Simulation summary

* Zr2Ge in I4/mcm, (101) surface: DFT-r2SCAN surface energy 2.0 J/m2
* (111)-oriented Sc4MgIn3 surface in Pmma, No. 51: r2SCAN+rVV10 (remark: perhaps lowered by a distortion) surface energy 1.4 J/m2